Calculations on the reaction O-H* + Hf(OiPr)4 → O-Hf(OiPr)3* + iPrOH (Hf(OiPr)4 = tetraisopropoxohafnium) at a full inhibitor layer of bis(dimethylamino)dimethylsilane (bound by SiMe2(NMe2)2 + H* → SiC4H12N* + C2H7N; 2.1 per nm²), less one molecule per cell, on a-SiO<sub>2</sub> with an OH site density of 4.1 sites/nm² (1.45 nm² cell, gas at 10 Pa) with transition-state theory on r²SCAN+rVV10 (remark: not checked against measurements; one patch of a glass that a learned potential made; the reference layer relaxed to a lower form; the separated products may be too high; the slab has a lower form; with estimated vibrations) yield a Arrhenius activation energy of desorption of the gaseous product (250 °C) of 0.87 eV, a log10 of the prefactor of desorption of the gaseous product in s⁻¹ (250 °C) of 17.6 and a log10 of the rate constant of desorption of the gaseous product in s⁻¹ (250 °C) of 9.2.
Calculations on the reaction O-H* + HfCl4 → O-HfCl3* + HCl at a full inhibitor layer of butanethiol (bound by BuSH + OH* → C4H9S* + H2O; 3.3 per nm²), less one molecule per cell, on a-HfO<sub>2</sub> with an OH site density of 6.7 sites/nm² (1.19 nm² cell, gas at 10 Pa) with transition-state theory on r²SCAN+rVV10 (remark: not checked against measurements; one patch of a glass that a learned potential made; the separated products may be too high; with estimated vibrations) yield a Arrhenius activation energy of desorption of the gaseous product (250 °C) of 0.56 eV, a log10 of the prefactor of desorption of the gaseous product in s⁻¹ (250 °C) of 14.2 and a log10 of the rate constant of desorption of the gaseous product in s⁻¹ (250 °C) of 8.9.
With transition-state theory on HSE06-D3(BJ)//r²SCAN+rVV10, we obtain for the reaction N-H* + Ru(EtCp)(dmpd) → N-Ru(EtCp)* + Hdmpd (Ru(EtCp)(dmpd) = (2,4-dimethylpentadienyl)(ethylcyclopentadienyl)ruthenium) at a full inhibitor layer of acetic acid (bound by AcOH + NH2* → C2H3O2* + NH3; 4.3 per nm²) on a-Si<sub>3</sub>N<sub>4</sub> with 4.3 NH<sub>2</sub>/nm² and 4.3 NH/nm² (1.16 nm² cell, gas at 10 Pa) (remark: not checked against measurements; its edge-sharing tetrahedra may be unusually reactive; one patch of a glass that a learned potential made; the slab has a lower form; with estimated vibrations) a Arrhenius activation energy of desorption of the gaseous product (250 °C) of 0.75 eV and a log10 of the rate constant of desorption of the gaseous product in s⁻¹ (250 °C) of 12.8.
With transition-state theory on rev-vdW-DF2//r²SCAN+rVV10, we obtain for the reaction [C6H5N]H* + Ru(EtCp)2 → [C6H5N]Ru(EtCp)* + EtCpH (Ru(EtCp)2 = bis(ethylcyclopentadienyl)ruthenium) at a full inhibitor layer of aniline (bound by aniline + OH* → C6H6N* + H2O; 2.7 per nm²) on a-TiO<sub>2</sub> with an OH site density of 4.1 sites/nm² (1.46 nm² cell, gas at 10 Pa) (remark: not checked against measurements; one patch of a glass that a learned potential made; the separated products may be too high; with estimated vibrations) a Arrhenius activation energy of desorption of the gaseous product (250 °C) of 0.70 eV and a log10 of the rate constant of desorption of the gaseous product in s⁻¹ (250 °C) of 11.6.